DFT results

1. Ti6Se5O in P-62m: DFT (r2SCAN) (remark: doubtful: the cell and its end members may not have kept one structure) ΔH_mix relative to TiO (P-6m2) and TiSe (P-6m2) 176.0 meV/atom
2. Ti2SeO in P-62m: MACE-MPA-0 (machine-learned potential) (remark: doubtful: the cell and its end members may not have kept one structure) ΔH_mix relative to TiO (P-6m2) and TiSe (P-6m2) 420.5 meV/atom